reaction [SnF(OH)₅]²⁻ + HF ⇌ [SnF₂(OH)₄]²⁻ + H₂O in aqueous solution | r²SCAN-D4/SMD//B3LYP-D4 with 12 explicit outer waters (remark: not checked against measurements, and ωB97M-V/SMD's mean absolute error on binding constants is 1.8 log units) | common logarithm of the reaction equilibrium constant at 25 °C 5.0
reaction [TaO(OH)₃(H₂O)₂] + C₅H₂F₆O₂ ⇌ [Ta(C₅HF₆O₂)(OH)₄] + 2 H₂O in aqueous solution, ligand, in any protonation state: hexafluoroacetylacetonate | PBE0-D3(BJ)/SMD//B3LYP-D4 with no outer waters (remark: not checked against measurements, and ωB97M-V/SMD's mean absolute error on binding constants is 8.1 log units) | common logarithm of the reaction equilibrium constant at 25 °C 9.4
the aqueous equilibrium [CrO2(O2)(OH)]⁻ + H2O2 ⇌ [CrO(O2)2(OH)]⁻ + H2O, ligand, in any protonation state: peroxide | DLPNO-CCSD(T)/CBS//B3LYP-D4 plus ωB97M-V/SMD solvation with no outer waters (remark: not checked against measurements, and ωB97M-V/SMD's mean absolute error on binding constants is 8.1 log units; a large T1 diagnostic) | common logarithm of the reaction equilibrium constant at 25 °C 3.4
complexation of aqueous [Ti(OH)₄(H₂O)₂] by H₃PO₄ to form [TiO(HPO₄)(H₂O)₄] with loss of H₂O, ligand, in any protonation state: phosphate | ωB97M-V/SMD//B3LYP-D4 with no outer waters (remark: not checked against measurements, and ωB97M-V/SMD's mean absolute error on binding constants is 8.1 log units) | common logarithm of the reaction equilibrium constant at 25 °C 6.8 | standard reaction Gibbs energy at 25 °C -38.8 kJ/mol
the aqueous equilibrium [TaO(OH)3(H2O)2] + C4H4O4 ⇌ [Ta(C4H2O4)(OH)3(H2O)] + 2 H2O, ligand, in any protonation state: maleate | PBE0-D3(BJ)/SMD//B3LYP-D4 with no outer waters (remark: not checked against measurements, and ωB97M-V/SMD's mean absolute error on binding constants is 8.1 log units) | common logarithm of the reaction equilibrium constant at 25 °C 7.4
aqueous ligand substitution [MoO₃(OH)]⁻ + C₂H₆O₂ → [MoO₃(C₂H₅O₂)]⁻ + H₂O, ligand, in any protonation state: ethylene glycol | PBE0-D3(BJ)/SMD//B3LYP-D4 with no outer waters (remark: not checked against measurements, and ωB97M-V/SMD's mean absolute error on binding constants is 8.1 log units) | common logarithm of the reaction equilibrium constant at 25 °C -1.4
reaction [VO₂(H₂O)₄]⁺ + C₃H₄O₄ ⇌ [VO₂(C₃H₄O₄)(H₂O)₃]⁺ + H₂O in aqueous solution, ligand, in any protonation state: malonate | ωB97M-V/C-PCM//B3LYP-D4 with no outer waters (remark: not checked against measurements, and ωB97M-V/SMD's mean absolute error on binding constants is 8.1 log units) | common logarithm of the reaction equilibrium constant at 25 °C -1.1
complexation of aqueous [Zr(OH)₄(H₂O)₂] by H₄SiO₄ to form [Zr(H₃SiO₄)(OH)₃(H₂O)₂] with loss of H₂O, ligand, in any protonation state: silicate | r²SCAN-D4/SMD//B3LYP-D4 with 12 explicit outer waters (remark: not checked against measurements, and ωB97M-V/SMD's mean absolute error on binding constants is 1.8 log units) | common logarithm of the reaction equilibrium constant at 25 °C 3.8
the aqueous equilibrium [NbO(OH)3(H2O)2] + C4H6O6 ⇌ [Nb(C4H4O6)(OH)3(H2O)] + 2 H2O, ligand, in any protonation state: L-tartrate | r²SCAN-D4/SMD//B3LYP-D4 with no outer waters (remark: not checked against measurements, and ωB97M-V/SMD's mean absolute error on binding constants is 8.1 log units) | common logarithm of the reaction equilibrium constant at 25 °C 8.0
the aqueous equilibrium [MoO4]²⁻ + C2H5NO2 ⇌ [MoO3(C2H3NO2)]²⁻ + H2O, ligand, in any protonation state: acetohydroxamate | LC-ωPBE-D3(BJ)/SMD//B3LYP-D4 with no outer waters (remark: not checked against measurements, and ωB97M-V/SMD's mean absolute error on binding constants is 8.1 log units) | common logarithm of the reaction equilibrium constant at 25 °C -1.0
aqueous ligand substitution [AsO₂(OH)₂]⁻ + H₄SiO₄ → [AsO₂(H₃SiO₄)(OH)]⁻ + H₂O, ligand, in any protonation state: silicate | r²SCAN-D4/SMD//B3LYP-D4 with no outer waters (remark: not checked against measurements, and ωB97M-V/SMD's mean absolute error on binding constants is 8.1 log units) | common logarithm of the reaction equilibrium constant at 25 °C -0.3
aqueous equilibrium [CrO3Cl]⁻ + Cl⁻ + H⁺ ⇌ [CrO2Cl2(OH)]⁻ | DLPNO-CCSD(T)/CBS//B3LYP-D4 plus ωB97M-V/SMD solvation with no outer waters and a literature proton hydration energy (remark: not checked against measurements, and ωB97M-V/SMD's mean absolute error on binding constants is 8.1 log units; a large T1 diagnostic) | common logarithm of the reaction equilibrium constant at 25 °C -6.0
aqueous equilibrium [SiO(OH)3]⁻ + C2H4O2 ⇌ [Si(C2H3O2)(OH)4]⁻, ligand, in any protonation state: acetate | ωB97M-V/C-PCM//B3LYP-D4 with no outer waters (remark: not checked against measurements, and ωB97M-V/SMD's mean absolute error on binding constants is 8.1 log units) | common logarithm of the reaction equilibrium constant at 25 °C 3.3
aqueous equilibrium [WO3(OH)]⁻ + H3PO4 + H2O ⇌ [WO2(HPO4)(OH)(H2O)2]⁻, ligand, in any protonation state: phosphate | ωB97M-V/SMD//B3LYP-D4 with no outer waters (remark: not checked against measurements, and ωB97M-V/SMD's mean absolute error on binding constants is 8.1 log units) | common logarithm of the reaction equilibrium constant at 25 °C 4.0 | standard reaction Gibbs energy at 25 °C -23.1 kJ/mol
reaction [Ti(C₂H₄NO₂)(OH)₃(H₂O)] + C₂H₅NO₂ ⇌ [Ti(C₂H₄NO₂)₂(OH)₂] + 2 H₂O in aqueous solution, ligand, in any protonation state: glycinate | ωB97M-V/SMD//B3LYP-D4 with no outer waters (remark: not checked against measurements, and ωB97M-V/SMD's mean absolute error on binding constants is 8.1 log units) | common logarithm of the reaction equilibrium constant at 25 °C 3.6 | standard reaction Gibbs energy at 25 °C -20.3 kJ/mol
aqueous-phase conversion of [PtCl₃(OH)(H₂O)₂] to [PtCl₄(H₂O)₂] with uptake of Cl⁻ and H⁺ and release of H₂O | LC-ωPBE-D3(BJ)/SMD//B3LYP-D4 with no outer waters and a literature proton hydration energy (remark: not checked against measurements, and ωB97M-V/SMD's mean absolute error on binding constants is 8.1 log units) | common logarithm of the reaction equilibrium constant at 25 °C 12.4
the aqueous equilibrium [MoO4]²⁻ + C6H8O7 ⇌ [MoO2(C6H5O7)(OH)]²⁻ + H2O, ligand, in any protonation state: citrate | PBE0-D3(BJ)/SMD//B3LYP-D4 with no outer waters (remark: not checked against measurements, and ωB97M-V/SMD's mean absolute error on binding constants is 8.1 log units) | common logarithm of the reaction equilibrium constant at 25 °C 14.2
complexation of aqueous [CrO₂(OH)₂] by H₄SiO₄ to form [CrO₂(H₃SiO₄)(OH)] with loss of H₂O, ligand, in any protonation state: silicate | PBE0-D3(BJ)/SMD//B3LYP-D4 with no outer waters (remark: not checked against measurements, and ωB97M-V/SMD's mean absolute error on binding constants is 8.1 log units) | common logarithm of the reaction equilibrium constant at 25 °C -0.9
1:1 reaction of aqueous [MoO₄]²⁻ with dissolved H₃PO₄ yielding [MoO₂(PO₄)(OH)(H₂O)]²⁻, ligand, in any protonation state: phosphate | r²SCAN-D4/SMD//B3LYP-D4 with 12 explicit outer waters (remark: not checked against measurements, and ωB97M-V/SMD's mean absolute error on binding constants is 1.8 log units) | common logarithm of the reaction equilibrium constant at 25 °C -2.5
aqueous ligand substitution [MoO₃(OH)]⁻ + H₄SiO₄ → [MoO₃(H₃SiO₄)]⁻ + H₂O, ligand, in any protonation state: silicate | PBE0-D3(BJ)/SMD//B3LYP-D4 with 12 explicit outer waters (remark: not checked against measurements, and ωB97M-V/SMD's mean absolute error on binding constants is 1.8 log units) | common logarithm of the reaction equilibrium constant at 25 °C 1.0
aqueous ligand substitution [TaOF₃(OH)(H₂O)]⁻ + HF → [TaF₄(OH)₂]⁻ + H₂O | PBE0-D3(BJ)/SMD//B3LYP-D4 with 12 explicit outer waters (remark: not checked against measurements, and ωB97M-V/SMD's mean absolute error on binding constants is 1.8 log units) | common logarithm of the reaction equilibrium constant at 25 °C 4.2
1:1 reaction of aqueous [MoO₂F₄]²⁻ with dissolved HF yielding [MoOF₅(OH)]²⁻ | LC-ωPBE-D3(BJ)/SMD//B3LYP-D4 with no outer waters (remark: not checked against measurements, and ωB97M-V/SMD's mean absolute error on binding constants is 8.1 log units) | common logarithm of the reaction equilibrium constant at 25 °C -13.3
reaction [MoOF₅(OH)]²⁻ + HF ⇌ [MoOF₆]²⁻ + H₂O in aqueous solution | r²SCAN-D4/SMD//B3LYP-D4 with 12 explicit outer waters (remark: not checked against measurements, and ωB97M-V/SMD's mean absolute error on binding constants is 1.8 log units) | common logarithm of the reaction equilibrium constant at 25 °C 3.2
the aqueous equilibrium [SiO2(OH)2]²⁻ + C2H2O4 ⇌ [Si(C2O4)(OH)4]²⁻, ligand, in any protonation state: oxalate | ωB97M-V/SMD//B3LYP-D4 with 12 explicit outer waters (remark: not checked against measurements, and ωB97M-V/SMD's mean absolute error on binding constants is 1.8 log units) | common logarithm of the reaction equilibrium constant at 25 °C 9.5 | standard reaction Gibbs energy at 25 °C -54.1 kJ/mol
the aqueous equilibrium [NbO(OH)4(H2O)]⁻ + H2O2 ⇌ [NbO(O2)(OH)2(H2O)2]⁻ + H2O, ligand, in any protonation state: peroxide | LC-ωPBE-D3(BJ)/SMD//B3LYP-D4 with no outer waters (remark: not checked against measurements, and ωB97M-V/SMD's mean absolute error on binding constants is 8.1 log units) | common logarithm of the reaction equilibrium constant at 25 °C 5.1
complexation of aqueous [MoO₂(OH)₂(H₂O)] by C₇H₆O₃ to form [MoO₂(C₇H₅O₃)(OH)(H₂O)] with loss of H₂O, ligand, in any protonation state: salicylate | PBE0-D3(BJ)/SMD//B3LYP-D4 with no outer waters (remark: not checked against measurements, and ωB97M-V/SMD's mean absolute error on binding constants is 8.1 log units) | common logarithm of the reaction equilibrium constant at 25 °C 0.0
the aqueous equilibrium [Si(C2H4NO2)(OH)3] + C2H5NO2 ⇌ [Si(C2H4NO2)2(OH)2] + H2O, ligand, in any protonation state: glycinate | PBE0-D3(BJ)/SMD//B3LYP-D4 with no outer waters (remark: not checked against measurements, and ωB97M-V/SMD's mean absolute error on binding constants is 8.1 log units) | common logarithm of the reaction equilibrium constant at 25 °C 1.2
complexation of aqueous [VO(O₂)(OH)(H₂O)₂] by H₂O₂ to form [VO(HO₂)(O₂)(H₂O)₂] with loss of H₂O, ligand, in any protonation state: peroxide | ωB97M-V/SMD//B3LYP-D4 with 12 explicit outer waters (remark: not checked against measurements, and ωB97M-V/SMD's mean absolute error on binding constants is 1.8 log units; a species may have a lower form) | common logarithm of the reaction equilibrium constant at 25 °C 4.9 | standard reaction Gibbs energy at 25 °C -28.1 kJ/mol
the aqueous equilibrium [TeO(OH)5]⁻ + H4SiO4 ⇌ [TeO(H3SiO4)(OH)4]⁻ + H2O, ligand, in any protonation state: silicate | ωB97M-V/SMD//B3LYP-D4 with no outer waters (remark: not checked against measurements, and ωB97M-V/SMD's mean absolute error on binding constants is 8.1 log units) | common logarithm of the reaction equilibrium constant at 25 °C 2.7 | standard reaction Gibbs energy at 25 °C -15.3 kJ/mol
reaction [WO₂(C₂H₃O₂)(OH)₃]²⁻ + C₂H₄O₂ ⇌ [WO₂(C₂H₃O₂)₂(OH)₂]²⁻ + H₂O in aqueous solution, ligand, in any protonation state: acetate | LC-ωPBE-D3(BJ)/SMD//B3LYP-D4 with no outer waters (remark: not checked against measurements, and ωB97M-V/SMD's mean absolute error on binding constants is 8.1 log units) | common logarithm of the reaction equilibrium constant at 25 °C 3.9
complexation of aqueous [As(OH)₃] by H₃PO₄ to form [As(H₂PO₄)(OH)₂] with loss of H₂O, ligand, in any protonation state: phosphate | r²SCAN-D4/SMD//B3LYP-D4 with 12 explicit outer waters (remark: not checked against measurements, and ωB97M-V/SMD's mean absolute error on binding constants is 1.8 log units; a structure keeps a stray imaginary mode) | common logarithm of the reaction equilibrium constant at 25 °C -5.3
formation of [ZrF(OH)(H₂O)₆]²⁺ from [Zr(OH)₂(H₂O)₆]²⁺ and HF in aqueous solution with release of H₂O | LC-ωPBE-D3(BJ)/SMD//B3LYP-D4 with no outer waters (remark: not checked against measurements, and ωB97M-V/SMD's mean absolute error on binding constants is 8.1 log units) | common logarithm of the reaction equilibrium constant at 25 °C 10.8